Simulation summary

PBEsol+DMFT run on cubic TiCo (Pm-3m), substitutional iron on the cobalt site, 1 in 16 finished: largest local d moment surviving at long times in the paramagnet = 0.498 μ_B, highest instantaneous on-site magnetic moment of the d electrons = 1.704 μ_B
PET-OMAD-S (machine-learned potential) run on trigonal AuAg2In (P-3m1), neutral missing gold atom, 36-atom cell, from the pure elements finished: defect formation enthalpy ΔHf = 1.0 eV
DFT-r2SCAN run on Ga2AlN2As (P3m1), Si substituting for Al (3-fold site), 1 in 6 finished: density of states within about 0.4 eV of the Fermi energy = 0.151 states/eV per atom
DFT-HSE06 run on monoclinic SrHOBr (C2/m), substitutional sulfur on the oxygen site, 1 in 8 finished: substitution energy E_sub = 3.0 eV
DFT (LDA) run on hexagonal GaAl2As3(10-10) surface (P6_3mc), 6.9 Å film finished: computed Eg^dir = 1.286 eV
AM05 run on orthorhombic GaAl2P2Sb (Imm2), substitutional bismuth on the antimony site, 1 in 5 (remark: doubtful: it includes the strain energy of another functional's geometry) finished: substitution energy E_sub = 0.6 eV
DFT-HSE06 run on Ba4Ta2O9 (P63/m), Ru substituting for Ta, 1 in 4 (remark: doubtful: it includes the strain energy of another functional's geometry) finished: substitution energy E_sub = 7.4 eV
DFT-HSE06 run on orthorhombic SnGeTe2(100) surface (Fdd2), 10.8 Å film finished: computed electronic band gap = 0.5 eV